| Crystal | Symmetry | Method | V/N [Å3/atom] |
|---|---|---|---|
| K2 P2 S6 | Immm | r2SCAN+rVV10 | 25.2 |
| Al1 B6 O18 Sr6 Y1 | R-3 | r²SCAN | 12.1 |